Calculated properties

With r2SCAN, we obtain for the [1$\bar{1}$0] Σ3 asymmetric tilt GB of face-centered cubic Ir, boundary plane (44$\bar{5}$)/($\bar{2}$$\bar{2}$7) a shortest Ir-Ir distance of 2.52 Å.